First-principles data

With PET-OMAD-S (machine-learned potential), we obtain for Ca3Al2Te6 (space group R3) (-3% biaxial strain parallel to (0001), zero out-of-plane strain) a total energy per atom referenced to zero strain of 9.940 meV per atom and an average in-plane normal stress (+ tensile, − compressive) of -1.692 GPa.

With SevenNet-0 (machine-learned potential), we obtain for TaNbGe (space group Fmmm) (+1% uniaxial strain along [001]) a total energy per atom referenced to zero strain of 0.484 meV per atom and a uniaxial stress (+ tensile, − compressive) of 0.879 GPa.

Calculations on CaTe (space group P6_3/mmc) (+1% uniaxial strain parallel to [1-100]) with vdW-DF3-opt1 yield a total energy per atom referenced to zero strain of 0.524 meV per atom and a uniaxial stress (+ tensile, − compressive) of 0.536 GPa.

With DFT-PBEsol, we obtain for Na2CuAg3Cl6 (space group C2) ((100)-plane biaxial strain: -2.4%) a total energy per atom referenced to zero strain of 2.228 meV per atom and an average in-plane normal stress (+ tensile, − compressive) of -0.530 GPa.

With Stillinger-Weber (force field), we obtain for ordered Cd0.5Hg0.5S (space group I-42d) ((100)-plane biaxial strain: +0.5%) a total energy per atom referenced to zero strain of 0.392 meV per atom and an average in-plane normal stress (+ tensile, − compressive) of 0.495 GPa.

Calculations on Sr2RuH6 (space group Fm-3m) ((001)-plane biaxial strain: +1%) with mBEEF yield a total energy per atom referenced to zero strain of 0.753 meV per atom and an average in-plane normal stress (+ tensile, − compressive) of 1.169 GPa.

With PET-OMat-S (machine-learned potential), we obtain for BeZn3S4 (space group P-43m) (+1.6% uniaxial strain parallel to [001]) a total energy per atom referenced to zero strain of 1.122 meV per atom and a uniaxial stress (+ tensile, − compressive) of 1.178 GPa.

Calculations on AlB3N4 (space group Cm) (+1.6% uniaxial strain parallel to [100]) with vdW-DF-C09 yield a total energy per atom referenced to zero strain of 1.318 meV per atom and a uniaxial stress (+ tensile, − compressive) of 3.071 GPa.

Calculations on SnTaNbO6 (space group Cm) ((001)-plane biaxial strain: +0.5%) with SevenNet-l3i5 (machine-learned potential) yield a total energy per atom referenced to zero strain of 0.426 meV per atom and an average in-plane normal stress (+ tensile, − compressive) of 0.915 GPa.

With rVV10, we obtain for Au2Tl2I3Br5 (space group P1) (+3% biaxial strain parallel to (001), zero out-of-plane strain) a total energy per atom referenced to zero strain of 6.483 meV per atom and an average in-plane normal stress (+ tensile, − compressive) of 0.875 GPa.

With PET-MAD-S 1.6 (machine-learned potential), we obtain for zinc-blende GaSb (space group F-43m) (+1.2% shear strain between [001] and [110]) a total energy per atom referenced to zero strain of 0.491 meV per atom and a σ_shear of 0.451 GPa.

Calculations on CaIn2O4 (space group Fd-3m) ((001)-plane biaxial strain: -1.2%) with r2SCAN+rVV10 yield a total energy per atom referenced to zero strain of 1.390 meV per atom and an average in-plane normal stress (+ tensile, − compressive) of -1.331 GPa.

Calculations on chalcopyrite ZnSiN2 (+1% biaxial strain parallel to (001), zero out-of-plane strain) with DFT-r2SCAN yield a total energy per atom referenced to zero strain of 2.872 meV per atom and an average in-plane normal stress (+ tensile, − compressive) of 4.617 GPa.

With DFT-r2SCAN, we obtain for MgAgCl3 (space group R-3) ((0001)-plane biaxial strain: +3%) (remark: doubtful: the cell's symmetry or starting geometry may have kept it from a lower structure) a total energy per atom referenced to zero strain of 9.133 meV per atom and an average in-plane normal stress (+ tensile, − compressive) of 1.209 GPa.

With MS2, we obtain for zincblende CdTe (+1% uniaxial strain parallel to [001]) a total energy per atom referenced to zero strain of 0.274 meV per atom and a uniaxial stress (+ tensile, − compressive) of 0.246 GPa.

With DFT-r2SCAN, we obtain for hexagonal GaP ((11-20)-plane biaxial strain: -2.25%) a total energy per atom referenced to zero strain of 13.17 meV per atom and an average in-plane normal stress (+ tensile, − compressive) of -4.601 GPa.

With DFT-r2SCAN, we obtain for Al2Tl2SSe3 (space group P3m1) (-1% biaxial strain in the (0001) plane) a total energy per atom referenced to zero strain of 1.817 meV per atom and an average in-plane normal stress (+ tensile, − compressive) of -1.279 GPa.

With DFT-r2SCAN, we obtain for Ga3P2As (space group P3m1) ((0001)-plane biaxial strain: -3%) a total energy per atom referenced to zero strain of 25.05 meV per atom and an average in-plane normal stress (+ tensile, − compressive) of -6.578 GPa.

With DFT (LDA), we obtain for Mg2SSe (space group P-4m2) (+2.4% uniaxial strain along [001], other dimensions held) a total energy per atom referenced to zero strain of 2.725 meV per atom and a uniaxial stress (+ tensile, − compressive) of 1.597 GPa.

Calculations on LiLa2AuO2Se2 (space group P-4m2) (+0.8% biaxial strain in the (001) plane) with vdW-DF-C09 yield a total energy per atom referenced to zero strain of 1.067 meV per atom and an average in-plane normal stress (+ tensile, − compressive) of 1.105 GPa.

With MS-B86bl, we obtain for ScAlPAs (space group R3m) (+1% biaxial strain parallel to (11-20), zero out-of-plane strain) a total energy per atom referenced to zero strain of 2.049 meV per atom and an average in-plane normal stress (+ tensile, − compressive) of 1.501 GPa.

With r2SCAN+D3(BJ), we obtain for Ba2SrCaO4 (space group P2/m) (+5.4% shear strain between [100] and [010]) a total energy per atom referenced to zero strain of 7.439 meV per atom and a σ_shear of 2.445 GPa.

Calculations on Mg2Pb3S3Se2 (space group R-3m) (+2% biaxial strain in the (10-10) plane) with DFT-PBEsol yield a total energy per atom referenced to zero strain of 5.806 meV per atom and an average in-plane normal stress (+ tensile, − compressive) of 1.946 GPa.

With DFT-r2SCAN, we obtain for H4PbNCl3 (space group R3) (+1.12% shear, axes [1-100] and [0001]) a total energy per atom referenced to zero strain of 0.081 meV per atom and a σ_shear of 0.119 GPa.